{"formula": "InGaZnO₄ in the amorphous state", "case": "In atom (bonded to 6 O; 3.39 Å from the defect) at an O vacancy holding one H (charge +1; as H on metal; the missing O was bonded to 2 Ga and 1 Zn; nearest metals Ga at 1.8 Å, Zn at 2.0 Å, Ga at 2.8 Å, In at 2.9 Å and In at 3.4 Å)", "xc": "LAK on r2SCAN geometries", "remark": "such values missed their lab check, which had only other elements; a learned potential made the glass; includes a lasting rearrangement of the glass", "quadrupole coupling C_Q of ¹¹⁵In [MHz]": -329}
{"formula": "amorphous In-Ga-Zn oxide (In:Ga:Zn = 2:1:1)", "case": "In atom (bonded to 5 O; 3.59 Å from the defect) at an O vacancy holding one H (charge +1; as H on metal; the missing O was bonded to 4 In; nearest metals In at 2.0 Å, In at 2.3 Å, In at 2.5 Å, In at 2.7 Å and In at 3.6 Å)", "xc": "r2SCAN meta-GGA", "remark": "such values missed their lab check, which had only other elements; a learned potential made the glass", "quadrupole coupling C_Q of ¹¹⁵In [MHz]": 173, "field-gradient asymmetry η": 0.54}